Calculated properties

| formula | symmetry | functional | remark | highest phonon wavenumber at q = 0 (without LO–TO splitting) [cm^-1] |
|---|---|---|---|---|
| BaCo2F6 | #162 | DFT-PBEsol | without LO-TO splitting | 445 |
| HfNbNiSi2 | #12 | DFT-PBEsol | without LO-TO splitting | 474 |
| Fe3Co3Pt2Ni2 | #99 | EAM (force field) | doubtful: it relaxed to a cell whose proportions differ from the given one's by over 8%; without LO-TO splitting | 290 |
| InGa2N2As | Imm2 | PET-OMat-S (machine-learned potential) | without LO-TO splitting | 515 |
| Pd8AuSn2 | #71 | MACE-MPA-0 (machine-learned potential) | without LO-TO splitting | 182 |
| Fe4GaAl5 | #123 | DFT-PBEsol | without LO-TO splitting | 389 |
| HfTa2MoC3 | #160 | DFT-PBEsol | without LO-TO splitting | 708 |
| Y2Cr2CSi2 | #12 | SevenNet-0 (machine-learned potential) | without LO-TO splitting | 822 |
| Sr2InReO6 | #14 | MACE-MPA-0 (machine-learned potential) | without LO-TO splitting | 646 |
| Hf2GeN | #194 | PET-MAD-S 1.6 (machine-learned potential) | without LO-TO splitting | 500 |
| Mg3Ir2CuIn3 | P-62m | DFT-PBEsol | without LO-TO splitting | 262 |
| Hf2Ni4ZnAl | P-3m1 | DFT-PBEsol | without LO-TO splitting | 365 |
| BaZn2Sb2 | #129 | DFT-PBEsol | without LO-TO splitting | 176 |
| CaAuBi2 | #139 | DFT-r2SCAN | without LO-TO splitting | 166 |
| WVO4 | #31 | SevenNet-0 (machine-learned potential) | doubtful: it relaxed to a cell whose proportions differ from the given one's by over 8%; without LO-TO splitting | 678 |
| K3F2Br | #71 | DFT-PBEsol | without LO-TO splitting | 224 |